Simulation summary

WC predicts that ZrScSi in P4/nmm, #129 has a DOS near E_F (about ±0.2 eV) of 0.777 states/eV per atom.
HISS predicts that the (10-11) surface of In3Mg2 in R-3m, #166 (slab thickness = 11.5 Å) has a computed E_g of 0.00 eV.
PBEsol predicts that the (010) surface of In4Sr3Ge2 in C2/m, #12 (slab thickness = 6.9 Å) has a computed E_g of 0.00 eV.
SevenNet-0+D3(BJ) (machine-learned potential) predicts that a neutral O vacancy (V_O) (site 2 of 4) in Lu2Si2O7 in P41212, #92 (supercell size: 44 atoms, reference: pure elements) has an E_form of 6.86 eV.
vdW-DF-C09 predicts that substitutional Sn on the Ni site (Sn_Ni) in tetrataenite (FeNi) (25% Sn doping) has a DOS near E_F (about ±0.4 eV) of 0.873 states/eV per atom, a spin polarization ratio near the Fermi energy of -46.53 %, a net spin magnetic moment per cell of 11.46 μ_B and a maximum site-projected spin moment of 2.516 μ_B.
PBEsol predicts that Al substituting for Sb (site 2 of 2) in hexagonal GeSb4Te7 in P-3m1 (1 in 16) (remark: doubtful: it includes the strain energy of another functional's geometry) has a substitution energy E_sub of -0.41 eV.
r2SCAN gives InPd6Mn in P4/mmm, #123 a DOS near E_F (about ±0.4 eV) of 0.736 states/eV per atom, a spin polarization ratio near the Fermi energy of -8.38 % and a maximum site-projected spin moment of 4.231 μ_B.
r2SCAN+SOC gives the (101) surface of TaRh in P4/mmm (13.7 Å film) a specific surface energy of 2.39 J m⁻².